DFT results

## hydroxylated (101) face of α-cristobalite SiO₂ with 4.9 OH nm⁻² present as single silanols, band of the antisymmetric C-H stretch of CH3 bonded to C (the lower in wavenumber of 2 such; one mode per cell) at the reacting site after the step O-MoCl4* + BEt3 → O-MoEtCl3* + BEt2Cl (earlier: MoCl5 binds at O-H and loses Cl as HCl), supercell cross-section 1.6 nm²
r2SCAN+rVV10 results
remark: such values missed their lab check in r2SCAN+rVV10; the product may have lower forms
band position (harmonic approximation): 3049 cm^-1
Morse estimate of the anharmonic vibrational wave number: 2923 cm^-1
harmonic freq. (deuterated, H → D): 2253 cm^-1

## uncovered (110) face of molybdenum, band of the symmetric Mo-C stretch of C bonded to three Mo, O and Ru (mixed with the antisymmetric Ru-C stretch of C bonded to three Mo, O and Ru; the lower in wavenumber of 2 such; one mode per cell) at the reacting site after the step Ru(dmbd)(CO)3 → Ru(dmbd)(CO)2* + CO* (dmbd = 2,3-dimethylbutadiene), supercell cross-section 1.1 nm²
DFT-PBEsol results
remark: such values missed their lab check in r2SCAN+rVV10; the product may have lower forms
band position (harmonic approximation): 551 cm^-1

## HfO2 in Pca21, Ti on Hf's site next to interstitial H, charge -3, C1 symmetry, local vibrational mode: the 3rd highest of 3
HSE06 at r2SCAN's lattice results
harmonic wavenumber ν̃: 1091 cm^-1

## (0001)-oriented β-Si₃N₄ with 6.0 NH₂ and 6.0 NH surface species per nm², band of the Mo-C stretch of C bonded to Mo and O (mixed with the torsion of NH2 bonded to Si; the lower in wavenumber of 2 such; one mode per cell) at the reacting site after the step Mo(CO)6 → Mo(CO)5* + CO, supercell cross-section 1.5 nm²
rev-vdW-DF2 results
remark: such values missed their lab check in r2SCAN+rVV10; the product may have lower forms; less sure, as it couples to atoms that were held
band position (harmonic approximation): 421 cm^-1